Calculated properties

Crystal  Symmetry  Method  Mass per unit volume [g/cm³]  Energy relative to competing phases [meV atom⁻¹]  Cohesive energy [eV/atom]  Electronic density of states at the Fermi level N(E<sub>F</sub>) [per eV per atom]
CoPtGa<sub>2</sub>Te<sub>6</sub>  P-31m  r2SCAN+rVV10  7.65  164  3.42  0.11